hafnium nitride iodide in #129 | DD-r2SCANH with spin-orbit coupling | excess of the least direct gap over the band gap by DD-r2SCANH 0.46 eV
β-gallia in #12 | DD-r2SCANH with spin-orbit coupling | excess of the least direct gap over the band gap by DD-r2SCANH 0.01 eV
Ba2SiSe4 in #11 | DD-r2SCANH with spin-orbit coupling | excess of the least direct gap over the band gap by DD-r2SCANH 0.00 eV
SiS2 in C2 | DD-r2SCANH | excess of the least direct gap over the band gap by DD-r2SCANH 0.00 eV
ZnIn2Te2O10 in #136 | DD-r2SCANH with spin-orbit coupling | excess of the least direct gap over the band gap by DD-r2SCANH 0.00 eV
K2CdO2 in I4/mmm | DD-r2SCANH with spin-orbit coupling | excess of the least direct gap over the band gap by DD-r2SCANH 0.00 eV
orthorhombic bismuth metasilicate in #36 | DD-r2SCANH with spin-orbit coupling | excess of the least direct gap over the band gap by DD-r2SCANH 0.07 eV
monazite-type bismuth orthoarsenate | DD-r2SCANH with spin-orbit coupling | excess of the least direct gap over the band gap by DD-r2SCANH 0.11 eV